Calculated properties

formula & space group & case & functional & average relative linewidth ⟨Γ/ω⟩ at 300 K from the r2SCAN phonon Boltzmann equation [%] & proportion of κL due to wave-like phonon tunnelling at 300 K (Boltzmann equation, r2SCAN) [%] \\
\hline
GdMgGaO4 & Pnma & temperature: 300 & Boltzmann equation in r²SCAN & 2.39 & 10.44 \\